First-principles data

Crystal	Case	Method	Remark	Shortest bond between an Ru atom of the adsorbate and an Ru atom of the surface [Å]	Smallest bond length between C of the adsorbate and Ru of the surface [Å]	Smallest bond length between O of the adsorbate and Ru of the surface [Å]	Maximum Ru-C bond length within the adsorbate [Å]	Maximum C–C bond distance in the adsorbate [Å]	Maximum C-O bond length within the adsorbate [Å]
Ru(chd)(CO)3 adsorbed on Ru(10-15) precovered with 1.2 chd per nm²	1.69 nm² cell, chd: 1,3-cyclohexadiene	rev-vdW-DF2	an adsorbed state may be short-lived	2.60	1.97	2.14	2.23	1.53	1.24